Simulation summary

| formula | space group | case | theory | result |
|---|---|---|---|---|
| Mg<sub>3</sub>ScNi<sub>4</sub> intermetallic | P4/mmm | - | MACE-MPA-0 (machine-learned potential) | V/N 14.6 Å^3/atom |
| SnGe<sub>4</sub>Si<sub>7</sub> | P3m1 | As incorporated on the Si sublattice (site 1 of 7), sublattice concentration 1/28 | DFT-PBEsol | theoretical occupied-unoccupied gap 0.000 eV |
| strontium calcium chromium oxide SrCaCr<sub>2</sub>O<sub>8</sub> | I-4m2 | (100) slab, thickness t = 7.4 Å | hybrid DFT (HSE06) | ionization potential (IP) 8.36 eV |
| SnGe4O9 | C2 | neutral Cu interstitial, 28-atom cell, from the pure elements | PET-OMat-S (machine-learned potential) | E<sub>form</sub> 1.41 eV |
| Y<sub>2</sub>CN<sub>2</sub>O<sub>2</sub> | P-3m1 | - | MVS | theoretical smallest valence-to-conduction band gap at the same k-point 4.866 eV |
| CuH3NCl | I213 | neutral H vacancy, 48-atom cell | DFT (r2SCAN) | average outward displacement of the defect's nearest neighbors 0.407 Å; largest displacement of a host atom 1.535 Å |
| Ga<sub>2</sub>TeS | P-3m1 | two-dimensional (2D) nanosheet, layer count 2 | rev-vdW-DF2 | theoretical smallest valence-to-conduction band gap at the same k-point 0.622 eV |
| Sc2Ti2Sn2O | I4/mmm | - | DFT-PBEsol | N(E) within ~0.4 eV of E<sub>F</sub> 0.828 states/eV per atom |
| SrCa3Sn4O12 | Pm | In substituting for Sn (site 2 of 2), 1 in 8 | DFT (r2SCAN) | M<sub>tot</sub> per cell 1 μB; largest local magnetic moment (spin contribution) 0.167 μB |
| Ba2CdP2 | Cmc21 | (100) surface, 8.9 Å film | BLYP | ionization potential (IP) 2.55 eV |
| TiCoNi<sub>2</sub>Al<sub>2</sub> intermetallic | Cmmm | (010) slab, thickness t = 18.6 Å | DFT-PBEsol | N(E) within ~0.2 eV of E<sub>F</sub> 0.504 states/eV per atom |
| Cs2K2OsO4 | C2/m | Sb substituting for Os, 1 in 4 | PET-OMat-S (machine-learned potential) | ΔE<sub>sub</sub> 0.10 eV |